First-principles data

compound & theory & remark & computed Tauc gap [eV] & n at 633 nm \\
\hline
amorphous Nb$_{2}$O$_{5}$-La$_{2}$O$_{3}$-TiO$_{2}$-SiO$_{2}$ (19.7 mol% TiO$_{2}$, 16.4 mol% SiO$_{2}$ and 13.9 mol% La$_{2}$O$_{3}$, balance Nb$_{2}$O$_{5}$) & r2SCAN with HSE06's shift & a learned potential made the glass & 4.22 & 2.117 \\